Simulation summary

Q: What does r²SCAN give for PdO in Fm-3m (remark: doubtful: a missing or small moment may come from starting with too little spin, or none)?
A: The relative energy E_rel (reference: P42/mmc structure) is 492.6 meV per atom.

Task: estimate the MACE-MPA-0 (machine-learned potential) result for B1 ZnO (started as rocksalt).
Answer: relative energy E_rel (reference: P42/mmc structure) -151.0 meV per atom